{"compound": "Bi2Se3O10(100)/BaWO4(112) heterostructure", "method": "r²SCAN+rVV10 with HSE06 band edges", "remark": "this method missed its lab check", "valence band offset (Bi2Se3O10 relative to BaWO4) [eV]": 0.28, "conduction band offset (Bi2Se3O10 relative to BaWO4) [eV]": -1.49}
{"compound": "K3Bi(0001)/BP(111)B heterostructure", "method": "r²SCAN+rVV10 with HSE06 band edges", "remark": "this method missed its lab check", "valence band offset (K3Bi relative to BP) [eV]": 0.30}
{"compound": "IrSb3(110)/BP(110) heterostructure", "method": "r²SCAN+rVV10 with HSE06 band edges", "valence band offset (IrSb3 relative to BP) [eV]": 0.96, "conduction band offset (IrSb3 relative to BP) [eV]": -0.29}
{"compound": "InAs(100)/ZnSnSb2(100) heterostructure, lattice match 3", "method": "r²SCAN+rVV10", "remark": "not checked against measurements", "valence band offset (InAs relative to ZnSnSb2) [eV]": -0.59, "conduction band offset (InAs relative to ZnSnSb2) [eV]": -0.62}